| compound | system | method | remark | result |
|---|---|---|---|---|
| amorphous oxide with a metal composition of In:Ga:Zn = 1:1:4 | O vacancy (charge +1; the missing O was bonded to 1 In and 3 Zn; nearest metals Zn at 1.7 Å, Zn at 1.7 Å, Zn at 1.9 Å, In at 2.4 Å and Ga at 3.6 Å) | r2SCAN | not checked against measurements; a learned potential made the glass; this form is never the stable one in HSE06 | root-mean-square width of the entire electron spin resonance spectrum arising from indium, gallium and hydrogen hyperfine interactions 8.5 mT; square root of the second central moment of the full EPR spectrum due to In, Ga and H hyperfine interactions without the nucleus contributing most 6.8 mT; spin participation ratio (as a fraction of a cell of about 160 atoms) 0.077 |
| amorphous oxide with a metal composition of In:Ga:Zn = 1:2:1 | O vacancy (charge +1; the missing O was bonded to 1 In, 1 Ga and 1 Zn; nearest metals Ga at 1.9 Å, Zn at 2.0 Å, In at 2.9 Å, Ga at 3.1 Å and Ga at 3.2 Å) | LAK on r2SCAN geometries | not checked against measurements; a learned potential made the glass; this form is never the stable one in HSE06 | root-mean-square width of the entire electron spin resonance spectrum arising from indium, gallium and hydrogen hyperfine interactions 94.5 mT; square root of the second central moment of the full EPR spectrum due to In, Ga and H hyperfine interactions without the nucleus contributing most 6.6 mT; spin participation ratio (as a fraction of a cell of about 170 atoms) 0.034 |
| non-crystalline Ga-Zn oxide of metal composition Ga:Zn = 2:1 | O vacancy (charge +1; the missing O was bonded to 3 Ga; nearest metals Ga at 1.6 Å, Ga at 1.9 Å, Ga at 2.1 Å, Zn at 3.2 Å and Ga at 3.2 Å) | HSE06 on r2SCAN geometries | not checked against measurements; a learned potential made the glass; this form is never the stable one in HSE06 | root-mean-square width of the entire electron spin resonance spectrum arising from indium, gallium and hydrogen hyperfine interactions 79.4 mT; square root of the second central moment of the full EPR spectrum due to In, Ga and H hyperfine interactions without the nucleus contributing most 54.4 mT; spin participation ratio (as a fraction of a cell of about 170 atoms) 0.041 |
| a-InGaZnO4 at a low density of 5.53 g/cm³ | interstitial H (charge 0; as H on metal; nearest metals In at 2.1 Å, In at 2.7 Å, In at 2.8 Å, Zn at 3.0 Å and In at 3.4 Å) | r2SCAN | not checked against measurements; a learned potential made the glass; this form is never the stable one in HSE06 | root-mean-square width of the entire electron spin resonance spectrum arising from indium, gallium and hydrogen hyperfine interactions 34.1 mT; square root of the second central moment of the full EPR spectrum due to In, Ga and H hyperfine interactions without the nucleus contributing most 21.4 mT; spin participation ratio (as a fraction of a cell of about 170 atoms) 0.018 |
| amorphous oxide with a metal composition of In:Ga:Zn = 1:3:2 | O vacancy (charge +1; the missing O was bonded to 2 Ga and 1 Zn; nearest metals Ga at 1.6 Å, Ga at 1.9 Å, Zn at 2.1 Å, Zn at 3.8 Å and Ga at 3.8 Å) | r2SCAN | not checked against measurements; a learned potential made the glass; this form is never the stable one in HSE06 | root-mean-square width of the entire electron spin resonance spectrum arising from indium, gallium and hydrogen hyperfine interactions 50.9 mT; square root of the second central moment of the full EPR spectrum due to In, Ga and H hyperfine interactions without the nucleus contributing most 24.1 mT; spin participation ratio (as a fraction of a cell of about 170 atoms) 0.046 |
| non-crystalline Ga2O3 | O vacancy holding one H (charge 0; as H on metal; the missing O was bonded to 3 Ga; nearest metals Ga at 1.6 Å, Ga at 1.8 Å, Ga at 2.0 Å, Ga at 3.2 Å and Ga at 3.4 Å) | r2SCAN | not checked against measurements; a learned potential made the glass; this form is never the stable one in HSE06 | root-mean-square width of the entire electron spin resonance spectrum arising from indium, gallium and hydrogen hyperfine interactions 80.9 mT; square root of the second central moment of the full EPR spectrum due to In, Ga and H hyperfine interactions without the nucleus contributing most 63.4 mT; spin participation ratio (as a fraction of a cell of about 180 atoms) 0.048 |
| amorphous oxide with a metal composition of In:Ga:Zn = 2:1:2 | O vacancy (charge +1; the missing O was bonded to 2 In, 1 Ga and 1 Zn; nearest metals Ga at 1.8 Å, Zn at 1.9 Å, In at 2.7 Å, In at 2.7 Å and Zn at 3.3 Å) | r2SCAN | not checked against measurements; a learned potential made the glass; this form is never the stable one in HSE06 | root-mean-square width of the entire electron spin resonance spectrum arising from indium, gallium and hydrogen hyperfine interactions 38.9 mT; square root of the second central moment of the full EPR spectrum due to In, Ga and H hyperfine interactions without the nucleus contributing most 10.8 mT; spin participation ratio (as a fraction of a cell of about 160 atoms) 0.057 |
| amorphous oxide with a metal composition of In:Ga:Zn = 1:3:6 | O vacancy (charge +1; the missing O was bonded to 1 Ga and 3 Zn; nearest metals Zn at 1.7 Å, Zn at 1.7 Å, Zn at 2.5 Å, Ga at 2.8 Å and Zn at 3.1 Å) | r2SCAN | not checked against measurements; a learned potential made the glass; this form is never the stable one in HSE06 | root-mean-square width of the entire electron spin resonance spectrum arising from indium, gallium and hydrogen hyperfine interactions 5.8 mT; square root of the second central moment of the full EPR spectrum due to In, Ga and H hyperfine interactions without the nucleus contributing most 4.7 mT; spin participation ratio (as a fraction of a cell of about 150 atoms) 0.055 |
| non-crystalline In-Zn oxide of metal composition In:Zn = 2:1 | interstitial H (charge 0; as H on metal; nearest metals Zn at 1.7 Å, Zn at 2.4 Å, In at 2.8 Å, In at 3.1 Å and Zn at 3.2 Å) | LAK on r2SCAN geometries | not checked against measurements; a learned potential made the glass; the structure isn't a minimum in HSE06; this form is never the stable one in HSE06 | root-mean-square width of the entire electron spin resonance spectrum arising from indium, gallium and hydrogen hyperfine interactions 18.8 mT; square root of the second central moment of the full EPR spectrum due to In, Ga and H hyperfine interactions without the nucleus contributing most 7.9 mT; spin participation ratio (as a fraction of a cell of about 170 atoms) 0.033 |
| amorphous oxide with a metal composition of In:Ga:Zn = 1:4:1 | O vacancy (charge +1; the missing O was bonded to 1 In and 3 Ga; nearest metals Ga at 1.8 Å, Ga at 2.1 Å, Ga at 2.5 Å, In at 2.5 Å and Ga at 3.2 Å) | r2SCAN | not checked against measurements; a learned potential made the glass; this form is never the stable one in HSE06 | root-mean-square width of the entire electron spin resonance spectrum arising from indium, gallium and hydrogen hyperfine interactions 136.5 mT; square root of the second central moment of the full EPR spectrum due to In, Ga and H hyperfine interactions without the nucleus contributing most 11.1 mT; spin participation ratio (as a fraction of a cell of about 170 atoms) 0.022 |
| non-crystalline In-Zn oxide of metal composition In:Zn = 1:1 | O vacancy (charge +1; the missing O was bonded to 1 In and 2 Zn; nearest metals Zn at 1.7 Å, Zn at 1.9 Å, In at 2.4 Å, In at 3.4 Å and Zn at 3.6 Å) | HSE06 on r2SCAN geometries | not checked against measurements; a learned potential made the glass; it may ionize in a larger cell; this form is never the stable one in HSE06 | root-mean-square width of the entire electron spin resonance spectrum arising from indium, gallium and hydrogen hyperfine interactions 16.3 mT; square root of the second central moment of the full EPR spectrum due to In, Ga and H hyperfine interactions without the nucleus contributing most 12.6 mT; spin participation ratio (as a fraction of a cell of about 160 atoms) 0.042 |
| non-crystalline Ga-Zn oxide of metal composition Ga:Zn = 1:2 | O vacancy (charge +1; the missing O was bonded to 1 Ga and 2 Zn; nearest metals Ga at 1.7 Å, Zn at 2.0 Å, Zn at 2.3 Å, Ga at 3.2 Å and Ga at 3.5 Å) | LAK on r2SCAN geometries | not checked against measurements; a learned potential made the glass; this form is never the stable one in HSE06 | root-mean-square width of the entire electron spin resonance spectrum arising from indium, gallium and hydrogen hyperfine interactions 73.4 mT; square root of the second central moment of the full EPR spectrum due to In, Ga and H hyperfine interactions without the nucleus contributing most 0.7 mT; spin participation ratio (as a fraction of a cell of about 160 atoms) 0.047 |